Simulation summary

Formula; Symmetry; System; Method; Result
KInCu2O4; Amm2, orthorhombic; -; PBEsol; "ρ_calc 5.563 g cm⁻³; ⟨dNN⟩ 1.972 Å; lattice parameter a 3.831 Å; unit-cell parameter b 3.369 Å; length of lattice vector c 15.96 Å; average distance from the In site to its first coordination shell 2.047 Å"
CdSnAsBi; R3m, rhombohedral; -; PBE; "ρ_calc 6.293 g cm⁻³; ⟨dNN⟩ 2.724 Å; lattice parameter a 4.578 Å; length of lattice vector c 22.47 Å; average As-site bond length (4 nearest neighbors) 2.656 Å"
L12 PaIr3; -; -2.4% (001) biaxial strain; r²SCAN; "ρ_calc 20.55 g cm⁻³; ⟨dNN⟩ 2.804 Å; shortest Pa nearest-neighbour distance 2.804 Å; maximum distance from Pa to its first-shell neighbors 2.870 Å; out-of-plane strain ε⊥ for the (001) orientation 2.129 %"
B2 CoGa; -; +3% (110) biaxial strain; PBE; "ρ_calc 8.624 g cm⁻³; ⟨dNN⟩ 2.481 Å; shortest Ga nearest-neighbour distance 2.481 Å; maximum distance from Ga to its first-shell neighbors 2.570 Å; out-of-plane strain ε⊥ for the (110) orientation -2.393 %"
TaHf2C2Si; P3m1, trigonal; -; PBEsol; "ρ_calc 11.99 g cm⁻³; ⟨dNN⟩ 2.311 Å; lattice parameter a 3.218 Å; length of lattice vector c 18.23 Å; average distance from the Hf site to its first coordination shell 2.257 Å"
Hf2TiTe6; P-3m1, trigonal; -; r2SCAN+D3(BJ); "ρ_calc 7.355 g cm⁻³; ⟨dNN⟩ 2.840 Å; lattice parameter a 3.906 Å; length of lattice vector c 20.00 Å; average Te-site bond length (3 nearest neighbors) 2.840 Å"
YGa5N6; P3m1, trigonal; -; LDA; "ρ_calc 6.023 g cm⁻³; ⟨dNN⟩ 1.951 Å; lattice parameter a 3.228 Å; length of lattice vector c 15.94 Å; average Y-site bond length (4 nearest neighbors) 2.153 Å"
Ba2ZrRuO6; C2/m, monoclinic; -; PBE; "ρ_calc 6.490 g cm⁻³; ⟨dNN⟩ 2.190 Å; lattice parameter a 11.03 Å; unit-cell parameter b 3.303 Å; length of lattice vector c 7.906 Å; lattice angle β of the conventional cell 90.59 deg"
Ga2AlBN2As2; P3m1; -; PBE; "ρ_calc 4.929 g cm⁻³; ⟨dNN⟩ 1.945 Å; lattice parameter a 3.442 Å; length of lattice vector c 11.66 Å; average distance from the B site to its first coordination shell 1.580 Å"
Co4ZnPb; P-6m2, hexagonal; -; PBE; "ρ_calc 10.22 g cm⁻³; ⟨dNN⟩ 2.408 Å; lattice parameter a 4.293 Å; length of lattice vector c 5.173 Å; average distance from the Co site to its first coordination shell 2.727 Å"
AsGa3N4; P3m1, trigonal; -; r²SCAN; "ρ_calc 5.645 g cm⁻³; ⟨dNN⟩ 1.951 Å; lattice parameter a 3.201 Å; length of lattice vector c 11.27 Å; average As-site bond length (4 nearest neighbors) 2.223 Å"
Zn2SSe; P3m1, trigonal; P3m1 ordering, 12% unlike pairs; PBE; "ρ_calc 4.590 g cm⁻³; ⟨dNN⟩ 2.403 Å; lattice parameter a 3.951 Å; length of lattice vector c 25.88 Å"